Calculated properties

Y3Mg4Ag (P4/mmm) by DFT-r2SCAN => net spin moment 0.10 μB per atom
cubic PtIn₆Ga₂O₈ (#225) by DFT-r2SCAN => heat of formation -1.67 eV atom⁻¹
Y2AlS (Cmcm) by DFT-r2SCAN => modulus of elasticity in shear 33.2 GPa, elastic modulus (E) 86.7 GPa, transverse contraction ratio 0.30, ρ 4.26 g/cm3, B 67.3 GPa, universal elastic anisotropy index 10
triclinic Li₇Nb₈O₂₄ (#1) by r2SCAN shifted to the HSE06 gap => index of refraction at 55° to the b-axis for a wavelength of 589 nm 2.23, index of refraction at 35° to the b-axis for a wavelength of 589 nm 2.31, refractive index at 3° from [001] at a wavelength of 589 nm 2.32
RaBAsO5 (P3121) by DFT-HSE06 => calculated VBM–CBM gap 5.70 eV
tetragonal ZrRuGa₅ (#123) by DFT-r2SCAN => V/N 16.9 Å³/atom
tetragonal Ir₈Cu (#139) by DFT-r2SCAN => plasma frequency 4.70 eV, r.m.s. Fermi speed 3.53 ×10⁵ m/s, ρ·λ 8.46 ×10⁻¹⁶ Ω m², plasma frequency along the direction where it is lowest 4.59 eV, plasma frequency along the direction where it is highest 4.91 eV, electrical resistivity times electron mean free path (ρ·λ) for transport along the best axis 7.59 ×10⁻¹⁶ Ω m²
orthorhombic La₃PdN (#62) by DFT-r2SCAN => shortest La–N distance 2.60 angstrom, shortest La–Pd distance 2.97 angstrom